Simulation summary

Task: estimate the PBEsol+DMFT result for tetragonal TaCoRh$_{6}$ in P4/mmm, No. 123.
Answer: maximum PM-phase persistent d-shell moment 1.403 μB, highest instantaneous on-site magnetic moment of the d electrons 1.855 μB and quasiparticle mass enhancement 1/Z 2.074

Q: What does PBEsol+DMFT give for orthorhombic MnPt$_{2}$Ni$_{3}$ in Pmmm, No. 47?
A: The maximum PM-phase persistent d-shell moment is 3.475 μB and the highest instantaneous on-site magnetic moment of the d electrons is 3.656 μB.

Q: What does PBEsol+DMFT give for tetragonal MnRuSe$_{2}$ in P-4m2, No. 115?
A: The maximum PM-phase persistent d-shell moment is 2.630 μB and the highest instantaneous on-site magnetic moment of the d electrons is 3.098 μB.

Task: estimate the PBEsol+DMFT result for orthorhombic BaAg$_{2}$MnO$_{4}$ in I222, No. 23.
Answer: maximum PM-phase persistent d-shell moment 2.907 μB and highest instantaneous on-site magnetic moment of the d electrons 3.129 μB

Q: What does PBEsol+DMFT give for Pt7Ni in Fm-3m (-3% uniaxial strain along [111])?
A: The maximum PM-phase persistent d-shell moment is 0.753 μB, the highest instantaneous on-site magnetic moment of the d electrons is 1.059 μB and the quasiparticle mass enhancement 1/Z is 1.279.

Q: What does PBEsol+DMFT give for Hf2VS6 in R-3 (at 2 GPa)?
A: The maximum PM-phase persistent d-shell moment is 1.018 μB, the highest instantaneous on-site magnetic moment of the d electrons is 1.908 μB and the quasiparticle mass enhancement 1/Z is 1.887.

Task: estimate the PBEsol+DMFT result for Nb$_{2}$AlC MAX phase in P6$_{3}$/mmc, No. 194 (uniaxial strain ε = +3.6% along [11-20]).
Answer: maximum PM-phase persistent d-shell moment 0.089 μB, highest instantaneous on-site magnetic moment of the d electrons 1.698 μB and quasiparticle mass enhancement 1/Z 1.081

Task: estimate the PBEsol+DMFT result for LaRhSi2 in Cmcm.
Answer: maximum PM-phase persistent d-shell moment 0.025 μB, highest instantaneous on-site magnetic moment of the d electrons 1.155 μB and quasiparticle mass enhancement 1/Z 1.021